transition-state theory on r²SCAN+rVV10 (no better than guessing on published processes) gives the initial uptake of bis(ethylcyclopentadienyl)ruthenium with no inhibitor on Co(0001), with a full layer of H in fcc hollows versus methylated amorphous SiO2 (a model of SiOCH), with 2.8 Si-CH3 and 1.4 OH per nm² (precursor at 10 Pa) (remark: this method missed its lab check on sticking probabilities; first steps on ideal surfaces, not a film's selectivity; one patch of a glass that a learned potential made; the slab may have a lower form; this approach missed its lab check on selectivity; uptake on H-covered Co may be too high; uptake on SiOCH may be too high) a log10 rate ratio of uptake, H-covered Co versus SiOCH, at 250 °C of 4.5 and a log10 rate ratio of uptake, H-covered Co versus SiOCH, at 350 °C of 3.0.